First-principles data

Formula  Case  Method  Remark  Result
gaseous ZrEt  name: ethylzirconium  PBE0-D3(BJ)//ωB97X-D3(BJ)  a ground state's spin is unsure  change in electronic energy from doublet to quartet -0.11 eV
the reaction MoN(CO)3* → MoN(CO)2* + CO* on Mo/N-terminated β-Mo2N(001)  -  rev-vdW-DF2  this method puts whole depositions too far uphill  Δ_rE for separately adsorbed species -0.39 eV
unimolecular decomposition of CClI3(g) to CI3(g) and Cl(g)  -  CCSD(T)//ωB97X-D3(BJ)  not checked against measurements  bond strength (BDE, 0 K) 2.75 eV
P42/nmc tetragonal Hf0.5Zr0.5O2, Y on 6.25% of cation sites, compensating O vacancies on 1.56% of O sites  fully relaxed, single Hf15Zr15Y2O63 SQS  r²SCAN+rVV10  -  mean Born effective charge on Y atoms 3.98 e; mean Born effective charge on Hf atoms 5.28 e; mean Born effective charge on Zr atoms 5.39 e; mean Born effective charge on O atoms -2.67 e
α-cristobalite SiO2(101) with 4.9 single silanols per nm²  O atom (in C6H18HfN3OZn; bonded to Hf and Zn; accepting an H bond from O) of the adsorbed product of the step Zn-O-H* + Hf(NMe2)4 → Zn-O-Hf(NMe2)3* + HNMe2 (earlier: ZnMe2 binds at O-H and loses Me as CH4, then H2O replaces the grafted group's Me with OH, releasing CH4), coverage 0.61 per nm²  r²SCAN ΔSCF on r²SCAN+rVV10 geometries  not checked against measurements; the product may have lower forms  O 1s BE shift from O with 2 bonded H neighbors in H2O vapor -4.37 eV; initial-state term of ΔE_B(O 1s) relative to O attached to 2 H in H2O gas -0.57 eV; core-hole screening part of the O 1s CLS relative to O coordinated to 2 H in an isolated H2O molecule -3.80 eV
gas-phase dissociative ionization e⁻ + SiEt → Si⁺ + C2H5 + 2 e⁻  -  ωB97M-V//ωB97X-D3(BJ)  not checked against measurements  thermochemical threshold at 0 K 10.73 eV
bare TiN(100)  reaction [C2H6N]* + Ru(tmm)(CO)3 → [C2H6N]Ru(tmm)(CO)2* + CO (Ru(tmm)(CO)3 = tricarbonyl(trimethylenemethane)ruthenium) at a full inhibitor layer of bis(dimethylamino)dimethylsilane (bound by SiMe2(NMe2)2 → SiC4H12N* + C2H6N*; 1.1 per nm²), 1.78 nm² cell  rev-vdW-DF2//r²SCAN+rVV10  not checked against measurements; its electronic state is in doubt; other bonds change too  ΔE_rxn (separated reactants → adsorbed products) 0.83 eV; ΔE_rxn (separated reactants → separated products) 1.73 eV
fcc Ir(111) / melt-quenched TaN (≈ 20 Å) / fcc Ir(111) trilayer  mean of 3 small samples, listed from the bottom up, close-packed rows parallel, the two leads aligned  r2SCAN  this method missed its lab check; a learned potential made the glass  unrelaxed work of separation at the weakest rigid cut 3.85 J m-2; work of separation after relaxation at the weakest rigid cleavage plane 3.56 J m-2
bare buckled-dimer Si(100)-p(2×2) surface  gain peak (mostly the antisymmetric deformation of CH3 bonded to N; the highest in wavenumber of 3 such) in the infrared difference spectrum (after less before, reacting groups only, field normal to the surface, 20 cm-1 line width) of the step Hf(NEtMe)4 → Hf(NEtMe)3* + NEtMe*, in-plane cell area of 1.2 nm²  r²SCAN+rVV10  not checked against measurements; this method's intensities are noisy on Si and Ge, and weak ones by twofold or more; the product may have lower forms  IR intensity increase ΔI per cell, as one line of the same peak height 8.9 km/mol
H atom in an interstitial position near the boundary between monoclinic HfO2(001) and amorphous SiO2  1.5 Å inside a-SiO2 from interface 1, coordinated by 1 O (q = +1) or by 1 Hf and 1 Si (q = -1)  HSE06  one site in one model; a metastable level; the H stays a proton, with its electrons on the stack's own atoms; this method missed its lab check; includes rebonding  vertical 0→+1 transition level above the VBM of monoclinic HfO2 4.01 eV; energy gained by relaxing the defect in charge state +1 from the geometry of charge state 0 1.25 eV; total mass-weighted displacement, +1/0 8.9 amu^½ Å
niobium gallium carbide MAX phase  r2SCAN-optimized geometry  r2SCAN  -  ρ₀λ product along a (constant mean free path approximation) 10.8 ×10⁻¹⁶ Ω m²; c-axis ρ₀λ figure of merit in the constant-mean-free-path approximation 24.6 ×10⁻¹⁶ Ω m²; ρλ product (constant mean free path, from the direction-averaged conductivity) 13.3 ×10⁻¹⁶ Ω m²
unimolecular decomposition of MoF(OH)(g) to Mo(OH)(g) and F(g)  -  r²SCAN-D4//ωB97X-D3(BJ)  not checked against measurements  bond strength (BDE, 0 K) 5.39 eV